Simulation summary

## ThSiSe in I4/mmm, No. 139, +1.5% shear strain between [110] and [001]
GGA-PBEsol results
average nearest-neighbor distance: 2.905 Å
minimum distance from Si to its nearest neighbors: 2.797 Å
longest Si bond length in the first coordination shell: 3.046 Å

## SrLaCuGa in F-43m, No. 216, on the lattice of CaLaCuGa
r²SCAN results
average nearest-neighbor distance: 3.171 Å
⟨d⟩ from the Sr site to its 8 NNs: 3.171 Å

## Rh5Au in P4/mmm, No. 123, on the lattice of Pt5Au
r²SCAN results
average nearest-neighbor distance: 2.725 Å
⟨d⟩ from the Rh site to its 12 NNs: 2.788 Å

## Ag3In in P-6m2, No. 187, on the lattice of Ag3Al
r²SCAN results
average nearest-neighbor distance: 2.807 Å
⟨d⟩ from the In site to its 12 NNs: 2.894 Å